Simulation summary

## Cs2In2Br3Cl3 (space group No. 42)
SevenNet-0 (machine-learned potential) results
atomic volume: 38 Å3/atom

## ZnTlGaO4 (space group No. 160)
PW91 results
formation energy: -1.4 eV/atom

## BaSrZr2S6 (space group P-6m2)
PBE results
formation energy: -1.7 eV/atom

## Bi3SbTe6, two-dimensional crystal, in-plane ε_xx = ε_yy = +2.4%
HSE06 results
VBM depth below vacuum: 5.7 eV